Computed values

PBE0 predicts that nickelphosphide (Ni3P) has a cell length a of 8.837 Å and a lattice constant c of 4.315 Å. As measured, it has a = 8.95, c = 4.386 Å (powder, X-ray diffraction).

r²SCAN+rVV10 gives zinc-blende CuCl (F-43m) a cell length a of 5.324 Å. Measurements on it find a = 5.418 Å (nantokite, zincblende).